First-principles data

Task: estimate the optB88-vdW//rev-vdW-DF2 result for the reaction Ni(acac)* → Ni* + acac* on Al/Ni-terminated NiAl(110) precovered with 6.4 O per nm² (0.94 nm² cell, acac: acetylacetonate) (remark: this method puts whole depositions too far uphill; the surface itself rearranges; the search may have missed a lower arrangement of the layer).
Answer: reaction energy (each species adsorbed separately) 0.31 eV